DFT results

* am-SiO2 with a surface OH concentration of 4.1 per nm², C atom (in C3H10N, which has no bond to the surface; bonded to 3 H and N) of reacted HNEtMe (turned into C3H10N (with H from the slab, with no bond to the surface)), θ = 0.69 nm⁻²: r2SCAN ΔSCF on r2SCAN+rVV10 geometries (remark: its lab check passed, but had no case like this; one small patch, and a learned potential made the glass; the surface is metastable, as it has a lower form; other products may be lower) E_B(C 1s) (adsorbate-free surface E_vac = 0, calibrated to one experimental line) 292.39 eV
* Ru(0001)-(2×2) with 0.25 ML of O in hcp sites, C atom (bonded to H and 2 C) of intact adsorbed Pt(MeCp)Me3, θ = 0.99 nm⁻²: r2SCAN ΔSCF on r2SCAN+rVV10 geometries (remark: its lab check passed, but had no case like this; partly dissociated, with a bond stretched by over 18%) C 1s core-level binding energy relative to E_F (calibrated against one experimental peak) 283.30 eV
* clean monoclinic HfO2(-111) slab, C atom (bonded to O and 2 C) of intact adsorbed hexafluoroacetylacetone (enol), θ = 0.76 nm⁻²: r2SCAN ΔSCF on r2SCAN+rVV10 geometries (remark: its lab check passed, but had no case like this; at best metastable, as a reacted form is lower) E_B(C 1s) (adsorbate-free surface E_vac = 0, calibrated to one experimental line) 292.25 eV